formula	space group	method	formation energy [eV per atom]
Al2SiO4(OH)2	Pnma	LAK	-2.6